With r²SCAN, we obtain for the erbium aluminum germanide Er₂Al₃Ge₄ (No. 64) a shortest Al–Ge distance of 2.50 Å and a shortest Er–Ge distance of 3.03 Å.

Calculations on BiTeO₄F (No. 12) with r²SCAN yield an electron occupation of the 5p subshell per tellurium atom of 1.4, a normalized first moment of the occupied Te 5p projected density of states about the VBM of -4.50 eV, an electron occupation of the 2p subshell per oxygen atom of 5.0, a normalized first moment of the occupied O 2p projected density of states about the VBM of -2.28 eV, an electron occupation of the 2p subshell per fluorine atom of 5.6 and a normalized first moment of the occupied F 2p projected density of states about the VBM of -2.77 eV.

With r²SCAN, we obtain for NaCuPO4 (P212121) a shear modulus of 37.6 GPa, an E-modulus of 90.5 GPa, a Poisson's ratio of 0.20, a theoretical density of 3.63 g/cc, a bulk modulus of elasticity of 44.7 GPa and a universal anisotropy index (5G_V/GR + KV/KR − 6) of 0.77.

Calculations on Tb2MgGe2 (P4/mbm) with r²SCAN yield an average net Bader charge per Tb atom of 1.37 e, an average net Bader charge per Mg atom of 0.99 e and an average net Bader charge per Ge atom of -1.87 e.